AM05 run on CdHgZn6Te7Se in Cm (remark: doubtful: it includes the strain energy of another functional's geometry) finished: mixing energy relative to CdHgZn₆Te₈ and CdHgZn₆Se₈ in the Cm structure = 8.268 meV per atom
HSE run on Zn₆HgCdTe₃Se₅ in Cm, monoclinic (remark: doubtful: it includes the strain energy of another functional's geometry) finished: mixing energy relative to CdHgZn₆Te₈ and CdHgZn₆Se₈ in the Cm structure = 24.66 meV per atom